[PET-MAD-S 1.6 (machine-learned potential)] ZrTi2Cd2Sn2 (Fmmm): energy of formation = -0.19 eV/atom
[PBE] Ti3Pt3Ni2 (Ibam): energy of formation = -0.76 eV/atom